RPBE run on Co21B6Sb2 (space group Fm-3m), (100) surface, slab: large finished: E_ads(S) from RPBE = -2.726 eV
HSE06+D3 run on SmGaTe2 (space group R-3m) (remark: 4f levels left out) finished: theoretical energy band gap = 0.00 eV
r2SCAN+rVV10 run on Sc3Se2S2 (space group C2/m, monoclinic) finished: mass density = 4.03 g/cm3, energy above the lowest-energy combination of other phases = 2 meV atom⁻¹, cohesive energy = 5.56 eV atom⁻¹, N(E_F) = 0.28 per eV per atom
r2SCAN run on MnGaAl2 (space group I4/mmm), neutral Mn vacancy, Mn-rich finished: defect formation energy = 1.20 eV